First-principles data

PBEsol on r²SCAN geometries predicts that Al on Ta's site in Ta2C (P-3m1) (rich limits set by the pure elements or spontaneous vacancies, ignoring other compounds) (remark: not checked against measurements) has an E_sol(Al), Ta-rich, μ_Al = E_bulk(Al) of 1.81 eV and an E_sol(Al), C-rich, μ_Al = E_bulk(Al) of 0.81 eV.
r²SCAN+rVV10 gives rutile-phase TiO2 ((110) film clamped to the lattice of WO2, space group Imma, the ideal rutile cell's axes a ≤ b) (remark: this method missed its lab check; r2SCAN+rVV10 missed a lab check of how strain shifts anatase's soft mode; undoped rutile TiO2 comes out much too soft) a soft-mode frequency along the a axis of 190 cm-1, a soft-mode frequency ωs in the b direction of 190 cm-1, an ω_soft (E ∥ c) of 146 cm-1, an a-axis soft-mode contribution normalized to the a-axis ionic dielectric constant of 0.45, a proportion of the ionic dielectric response along b arising from the soft phonon of 0.45 and a fractional soft-mode contribution to ε_ion along c of 0.14.
HSE06-D3(BJ)//r²SCAN+rVV10 with a CCSD(T) cluster correction gives the etch step (*O)SiF3 + H2(g) → *OH + SiHF3(g) (H2 breaking the last Si-O back bond; once the site has reacted with 2 HF) on amorphous SiO2 with a surface OH concentration of 4.1 × 10¹⁴ cm⁻² (at the Si that starts bonded to F at 1.56, F at 1.57, F at 1.57 and O at 1.60 Å, whose 1.60 Å bond breaks, 1.45 nm² cell) (remark: r2SCAN+rVV10 missed its lab check on barriers; one patch of a glass that a learned potential made; one site of one small amorphous model; the surface is metastable, as it has a lower form) an intrinsic activation barrier (referenced to the adsorbed reactants) of 2.68 eV, a TS energy relative to isolated reactants of 2.59 eV and an E(TS) − E(adsorbed products) of 1.70 eV.
r²SCAN ΔSCF predicts that a Ga atom (with a share of the trapped electrons; neighbours O at 1.82, 1.88 and 1.91 Å; nearest metal Zn at 2.57 Å; 1.77 Å from the defect) at an O vacancy (charge 0; the missing O was bonded to 2 Ga and 2 Zn; nearest metals Zn at 1.7 Å, Ga at 1.8 Å, Ga at 1.8 Å, Zn at 2.6 Å and Zn at 3.1 Å) in a-Ga-Zn-O (cation ratio Ga:Zn = 1:1) (remark: not checked against measurements; a learned potential made the glass) has an EB(Ga 2p) − ⟨EB(Ga 2p, defect-free film)⟩ of -0.46 eV.
r²SCAN gives a Zn atom (neighbours O at 1.97, 1.99, 2.02, 2.23 and 2.33 Å; nearest metal Zn at 2.78 Å; 3.89 Å from the defect) at interstitial H (charge +1; as a hydroxyl; nearest metals Ga at 2.3 Å, Ga at 2.4 Å, Zn at 2.6 Å, Zn at 2.6 Å and Ga at 2.9 Å) in amorphous InGaZnO4 (remark: such values missed their lab check; a learned potential made the glass) a ⁶⁷Zn C_Q of 17.7 MHz and a quadrupolar asymmetry parameter ηQ of 0.05.
ωB97M-V//ωB97X-D3(BJ) predicts that the dissociation of WO2S⁻ into WO2 and S⁻ in the gas phase (remark: not checked against measurements; spin-contaminated) has a dissociation energy at 0 K of 5.93 eV.
binary-encounter-Bethe (BEB) theory on Hartree-Fock orbitals with an ωB97M-V threshold predicts that gaseous AsH3 (name: arsine) (remark: not checked against measurements) has a total electron-impact ionization cross section at 100 eV of 4.78 Å², a total electron-impact ionization cross section at 200 eV of 3.49 Å², a total electron-impact ionization cross section at 500 eV of 1.91 Å² and a total electron-impact ionization cross section at 1000 eV of 1.13 Å².
r²SCAN+rVV10 predicts that Au on Pt(100) in pseudomorphic registry has an epitaxial strain vs. relaxed fcc (100) of the film material (tension > 0) of -4.3 %.
LC-ωPBE-D3(BJ)/SMD//B3LYP-D4 gives the aqueous-phase reaction of F⁻ with Si(SiH3)2(OH)-SiH3 (Si cluster model) that breaks the Si-Si bond (2 further explicit waters, etchant at 1 mol/L, associative path) (remark: this method missed its lab check) a complexation free energy at 25 °C (reactant complex minus separated reactants) of 2.3 kJ/mol, a Gibbs free energy of the first transition state (Si-F bond formation) relative to the separated reactants at 25 °C of 43.7 kJ/mol, a free-energy difference at 25 °C (first intermediate, an adduct, minus separated reactants) of 26.1 kJ/mol, a ΔG(separated reactants → TS2) for Si–Si bond cleavage at 25 °C of 67.5 kJ/mol, a ΔG of the second intermediate vs. separated reactants (bond broken, new group bound to the center, 25 °C) of 63.0 kJ/mol and a free energy of the product complex with respect to the isolated reactants at 25 °C of -49.9 kJ/mol.
r²SCAN on r²SCAN+rVV10 geometries predicts that the reaction Si-N + HF → Si-F + H-N of one molecule with one Si-N bond in non-crystalline SiBCN with 8 atom % H (represented by Si28B24N54C8H10) (at one 1.78 Å bond picked as typical, with the attacked Si bonded to 4 N, and the leaving N to 3 Si at angles of 111° and 122° to the bond) (remark: the same calculation in r2SCAN+rVV10 missed its lab check on reaction energies; the glass is a bond-switching model; this glass's gap and easiest reactions may be those of defects) has a reaction energy ΔE referenced to the isolated molecule and the bare glass, negative if favorable of -0.65 eV.
ωB97M-V//ωB97X-D3(BJ) gives the gas-phase dissociative electron attachment e⁻ + Ti(SiH3)(OMe)3 → Ti(SiH3)(OMe)2 + OCH3⁻ (remark: not checked against measurements) a thermodynamic threshold energy at 0 K of 2.73 eV.
r²SCAN predicts that N-vacancy-assisted migration of N-site O in beta-Si3N4 (P6_3/m) (path: the lowest for long-range travel along one line, charge +2) (remark: a rival form or path lies close; the pair may not be bound; not checked against measurements) has a volume of migration, defined as +∂Em/∂p of 2.9 Å3, a strain derivative of the migration barrier for biaxial strain in the (001) plane (tensile positive) of 100 meV/%, a (∂Em/∂ε)_min over orientations, uniaxial stress along [100], tension positive of -9 meV/% and a max. dE_m/dε over orientations (uniaxial stress ∥ [100], tensile ε > 0) of 92 meV/%.
PW6B95-D3(BJ)//ωB97X-D3(BJ) gives the gas-phase reaction Si(OCH3)3(CH2CH2CH3) + Si(NH2)4 → Si(NH2)3(NHSi(OCH3)2(CH2CH2CH3)) + CH3OH (second reactant: a molecular model of an amino group; surface modeled: silicon nitride) (remark: not checked against measurements) an activation enthalpy at 298 K relative to the separated reactants on the singlet surface of 103.6 kJ/mol.
r²SCAN+rVV10 predicts that a full inhibitor layer of acetylacetone (enol) (bound by Hacac + H* → C5H7O2* + H2) on Si(100)-(2×1):H with one H per dimer atom (1.18 nm² cell, 3.4 molecules per nm²) (remark: this method missed its lab check on layers' densities and losses; this layer may not form) has a mean ΔE_rxn per molecule of -0.32 eV and a reaction energy for reinstating the most weakly bound molecule in the layer of -0.24 eV.
ωB97X-D3(BJ) gives the gas-phase reaction Mo(MeCp)(CO)(NO) + Si(OH)(NH2)3 → MoH(OSi(NH2)3)(MeCp)(CO)(NO) (second reactant: a molecular model of a silanol on nitride; surface modeled: silicon nitride) a Hirshfeld stockholder charge of the first reactant's molybdenum atom of 0.43 e, a d(H–O) of the reacting bond in the second reactant of 0.96 Å and a Mayer bond order (MBO) of the reactive H–O bond in the second reactant of 0.94.
binary-encounter-Bethe (BEB) theory on Hartree-Fock orbitals with an ωB97M-V threshold gives gaseous Ta(NtBu)(NH2)3 (name: triamido(tert-butylimido)tantalum) (remark: not checked against measurements; Hartree-Fock's electronic state may differ from DFT's) a total electron-impact ionization cross section at 70 eV of 25.3 Å², a total electron-impact ionization cross section at 100 eV of 24.7 Å², a total electron-impact ionization cross section at 200 eV of 19.8 Å², a total electron-impact ionization cross section at 500 eV of 11.7 Å² and a total electron-impact ionization cross section at 1000 eV of 7.08 Å².